Computed values

* yttrium rhodium phosphide YRh2P2 (#129), uniaxial strain ∥ [001]: +1%: r²SCAN ⟨ε⊥⟩ -0.375 %